DFT results

dissociation step *Ru(CO)4 → *Ru(CO)3 + *CO on O/Ru(0001) with 5.9 O atoms per nm² already on the surface, surface cell area 1.02 nm² by rev-vdW-DF2 (remark: this method missed its lab check on clean surfaces' barriers; the layer rearranges into a higher form than its reference, and a lower one may exist; the clean surface's value is doubtful) => difference in gas-referenced transition-state energy between the covered and clean surfaces (covered − clean) 1.05 eV
In(CH3)2F + HF → In(CH3)F2 + CH4 (gas-phase protonolysis) by transition-state theory with Eckart tunneling on ωB97M-V//ωB97X-D3(BJ) (remark: this method missed its lab check on rates) => log10 of the ratio of reaction rate to collision rate at 100 °C in the high-pressure limit -7.8, log10 of the ratio of reaction rate to collision rate at 200 °C in the high-pressure limit -7.0, log10 of the ratio of reaction rate to collision rate at 300 °C in the high-pressure limit -6.4, log10 of the ratio of reaction rate to collision rate at 400 °C in the high-pressure limit -6.0
monoclinic As2Se3, niobium-for-arsenic substitution (NbAs), Wyckoff 4e, CN = 3 (Se), ⟨d⟩ = 2.43 Å, best-case growth for incorporation, μ − μ(element) = -2.58 eV for Nb and -0.01 eV for As by r²SCAN+rVV10 with HSE06 band edges (remark: not checked against measurements) => E_form at the VBM (q = +2) 1.01 eV, E_form at the VBM (q = +1) 1.53 eV, E_form at the VBM (q = 0) 2.42 eV, E_form at the VBM (q = -1) 3.68 eV, E_form at the VBM (q = -2) 5.16 eV, ΔHf (EF = E_VBM + Eg/2) 2.42 eV
reaction Ni(Me-amd)2(g) + Al(CH3)3(g) → NiAl(s) + CH3NC(CH3)NCH2(g) + CH3CHNCH3(g) + 3/2 C2H4(g) + HCN(g) + 5/2 H2(g), Me-amd: N,N'-dimethylacetamidinate by ωB97M-V with measured sublimation enthalpies and rev-vdW-DF2's formation energy of the solid (remark: this method missed its lab check) => enthalpy of reaction at 298 K 1.93 eV
a-In-Ga-Zn-O (In:Ga:Zn = 2:1:2) containing an O_i defect, site hosting a peroxide anion at net defect charge 0, cation–O distances 1.88 Å (Ga) and 2.24 Å (In) for one atom, 2.19 and 2.24 Å (both In) for the other by DD-PBE0 (remark: a learned potential made the glass; not checked against measurements, and a related check on crystals missed; a single hole may be bound too weakly; one site in one model; includes a lasting rearrangement of the glass; a lower form of another sort isn't counted) => effective correlation energy U -1.00 eV
amorphous Ga-Zn-O with Ga:Zn = 5:1, O atom (bonded to 3 Ga; 3.06 Å from the defect) at an O vacancy holding one H (charge +1; as H on metal; the missing O was bonded to 2 Ga and 1 Zn; nearest metals Ga at 1.7 Å, Zn at 2.0 Å, Ga at 2.5 Å, Ga at 2.8 Å and Ga at 3.2 Å) by HSE06 on r²SCAN geometries (remark: such values missed their lab check; a learned potential made the glass) => ¹⁷O quadrupole coupling C_Q (eQV_zz/h) 5.42 MHz
amorphous In-Ga-O with In:Ga = 3:1, O atom (bonded to 3 Ga; to 4 Ga without the defect; 3.72 Å from the defect) at interstitial H (charge -1; as a hydroxyl; nearest metals Ga at 2.4 Å, In at 2.6 Å, In at 2.7 Å, In at 2.8 Å and In at 2.9 Å) by DFT-r2SCAN (remark: not checked against measurements; a learned potential made the glass; metals trap two of the electrons, and in HSE06 such forms are almost never as stable as charge +1; includes a lasting rearrangement of the glass; without the cell's charged background, about 0.2 eV higher per unit of positive charge; with the core hole its sign may differ) => ΔEB(O 1s, initial state) with respect to the pristine-film O average 0.32 eV, initial-state contribution to the O 1s binding energy shift, referenced to the same atom with no defect present 0.13 eV
amorphous Ta2O5 with 4.7 OH/nm², reaction O-Ti(NMe2)3* + H2O → O-Ti(NMe2)2(OH)* + HNMe2 (co-reactant's ligand exchange; following O-H* + Ti(NMe2)4 → O-Ti(NMe2)3* + HNMe2; the grafted Ti is bonded to two O and one OH of the surface), 1.27 nm² surface cell by RPBE//r²SCAN+rVV10 (remark: r2SCAN+rVV10 missed its lab check on barriers; a barrierless path may exist; a higher saddle may lie on the way; a lower path may exist; one patch of a glass that a learned potential made; other bonds change too) => barrier height referenced to the adsorbed state -0.64 eV, saddle-point energy relative to the separated reactants -1.07 eV, reverse barrier from the adsorbed products 0.27 eV
F at an interstitial site in amorphous In-Ga oxide (In:Ga = 1:2 at. ratio), site where it relaxes to a fluoride ion in the -1 charge state, d(F–Ga) = 1.98 Å, d(F–In) = 2.17, 2.29 Å, EF = EC, μ_F = ½E(F2) by DFT-r2SCAN (remark: a learned potential made the glass; not checked against measurements; one site in one model; includes a lasting rearrangement of the glass) => E^f (q = -1) -3.11 eV
solid HfF4 (C2/c), etch reaction HfF4(s) + 4 CH3COOH(g) → Hf(CH3COO)4(g) + 4 HF(g) by rev-vdW-DF2//r²SCAN+rVV10 (remark: only r2SCAN+rVV10 has a lab check's verdict) => ΔE_overall per atom removed 2.52 eV
a shorted capacitor of polar (Pca21) Hf0.5Zr0.5O2 (001) between Mo(110) electrodes, 8 cation planes thick, ordered alloy, bcc Mo strained to fit the film, abrupt single-domain model, polarization counted from cubic fluorite, with W in place of the metal of the electrode's first plane at its top interface, at the top electrode by PBEsol on r²SCAN+rVV10 geometries (remark: the same calculation in r2SCAN+rVV10 missed its lab check; includes any change in the interface's bonding) => n-type SBH difference between polarization states (away from minus toward the electrode) -0.45 eV
the first transition state in the aqueous cleavage of the Ge-Ge bond of GeH2(GeH3)-GeH3 (a cluster model of germanium) by water, 2 further explicit waters, in pure water, direct path with no adduct; at this point: Ge-O forms, Ge-Ge breaks and H transfer by ωB97M-V/SMD//B3LYP-D4 => net atomic charge of the germanium centre from intrinsic atomic orbitals 0.69 e, IAO partial charge of the leaving germanium atom -0.44 e, Ge-O WBO (bond being formed) 0.61
Ir(CH3O)2F4 + CH3OH → Ir(CH3O)3F3 + HF (gas-phase protonolysis) by PBE0-D3(BJ)//ωB97X-D3(BJ) (remark: the same calculation in ωB97M-V missed its lab check on transition metals' reaction enthalpies; strong spin-orbit coupling is left out) => ΔH of reaction at 298 K -30.3 kJ mol⁻¹
zinc-blende SiC, platinum-for-silicon substitution (PtSi), 3C polytype, charge 0, spin 1, about Cs symmetry, nucleus: C with 3 Si at 1.85 to 1.89 Å and 1 Pt at 2.04 Å, 2.04 Å from the atom with the most spin by r²SCAN on HSE06 geometries (remark: the ground state is unsure; in a test radical the isotropic part was over 25% off the all-electron value) => A_iso(¹³C) 11.6 MHz, ¹³C anisotropic hyperfine parameter b (A∥ = a + 2b) 6.76 MHz
bare zinc-blende ZnS(110), etch step HCl(g) → Cl (on 1 Zn) + H (on 1 S), with the surface's Zn-S parted (HCl splitting its H-Cl bond, starting over Zn and S), 1.22 nm² surface cell by r²SCAN+rVV10 (remark: charges from the smooth valence density) => net Bader charge on the atoms originating from the gas at the transition state -0.24 e, combined Bader charge of the atoms originally in the gas phase, with the products still adsorbed -0.59 e
the reaction CHCHCHCHC* → CHCHCHC* + CH* on Pt(111) by r²SCAN+rVV10//rev-vdW-DF2 (remark: not checked against measurements) => energy change of the surface reaction, each species adsorbed on its own 0.03 eV